First-principles data

Crystal	Space group	System	Functional	Result
MoZnB4	Immm, no. 71	-	r²SCAN	theoretical energy band gap 0.00 eV
Sr4HfPbO8	P2/m, no. 10	[001]–[010] shear strain: +4.5%	GGA-PBEsol	lowest ω_opt(Γ) (< 0 if imaginary) 34.53 cm-1; average high-frequency dielectric constant 4.358; orientationally averaged refractive index in the long-wavelength limit 2.087
Ag8Ge	I4/mmm, no. 139	-	SevenNet-0 (machine-learned potential)	bulk modulus B_0 89 GPa
orthorhombic Cu3Ge	-	under biaxial strain of +1.5% in the (001) plane, other dimensions fixed	r²SCAN	average distance from each atom to its closest neighbor 2.586 Å; shortest Ge–X distance (X in the first shell) 2.576 Å; maximum first-shell Ge–neighbour separation r_max 2.678 Å
AuCuAl	Ama2, no. 40	-	r2SCAN+SOC	cell volume per atom 14.3 Å3/atom
Ba2Ag5LaSe5S	Cm, no. 8	under biaxial strain of +1% in the (010) plane, other dimensions fixed	r2SCAN50	theoretical E_g^dir 4.558 eV
W3TiV2C6	P3m1, no. 156	-	r²SCAN	cell volume per atom 9.9 Å3/atom
KRbLaYTeS3	Pm, no. 6	-	HISS	isotropic aggregate V_P 4.127 km s⁻¹; v_t (polycrystal) 2.376 km s⁻¹; Θ_D (elastic) 250.5 K